Calculated properties

Compound; Symmetry; System; Theory; Calculated band gap [eV]
Mo2AlC; R3m; (11-20) surface, 6.0 Å film; r2SCAN+SOC; 0.00
SnAlMg4(101) surface; P4/mmm; 7.7 Å film; MS-B86bl; 0.00